## V5C2 (C2/m), (15-2) surface
r²SCAN results
workfunction: 3.45 eV

## NbMo4 (R-3m), (02-21) surface
r²SCAN results
workfunction: 3.86 eV

## IrHgIn₃ (310) (Pm3̄m, cubic)
r²SCAN results
workfunction: 4.09 eV

## Sc6Ir2O (P21/c), (10-4) surface
r²SCAN results
workfunction: 3.38 eV